Calculated properties

compound & symmetry & system & theory & remark & result \\
\hline
TiN & Fm-3m & Be migration by the vacancy mechanism, on N's site, paired with a vacancy of N & PBEsol on r2SCAN geometries & the same calculation in r2SCAN missed its lab check & Q at fixed vacancy concentration 2.16 eV \\
amorphous In-Zn oxide (In:Zn = 2:1) & - & O atom (neighbours Zn at 1.83 Å (which has 3 O), Zn at 1.97 Å (5 O), In at 2.04 Å (4 O); 2.59 Å from the defect) at an O vacancy (charge +2; the missing O was bonded to 1 In and 3 Zn; nearest metals Zn at 1.9 Å, Zn at 2.3 Å, Zn at 2.4 Å, In at 2.5 Å and In at 3.3 Å) & r2SCAN ΔSCF & not checked against measurements; a learned potential made the glass; without the cell's charged background, about 0.2 eV higher per unit of positive charge & O 1s core-level shift (CLS) from the mean O binding energy in the pristine film 0.16 eV \\